With DFT (PBEsol), we obtain for trigonal Al2InGa3As6 [P31m] ((0001) in-plane biaxial strain of -0.8%) an atomic volume of 23.3 Å³ per atom.
Calculations on Mg3Cu2P2S [P4/mmm] with AM05 yield an atomic volume of 15.9 Å³ per atom.